DFT results

Crystal & Space group & System & Method & Result \\
\hline
Pd₂Pt₃ & No. 139 & at the lattice parameters of Pd₂Ni₃ & DFT (PBE) & mean density of states in a window of roughly ±0.2 eV centred on EF 1.400 states/eV per atom \\
SnHgSe2 & P4/mmm & at 1.5 GPa & r2SCAN meta-GGA & mean density of states in a window of roughly ±0.2 eV centred on EF 0.232 states/eV per atom; average vF 8.516 10⁵ m/s \\
B2 AlCo & No. 221 & - & r2SCAN meta-GGA & mean density of states in a window of roughly ±0.2 eV centred on EF 0.406 states/eV per atom; average vF 3.141 10⁵ m/s \\
Ni3AgAl4 & Cmmm & - & DFT (PBE) & mean density of states in a window of roughly ±0.2 eV centred on EF 0.341 states/eV per atom \\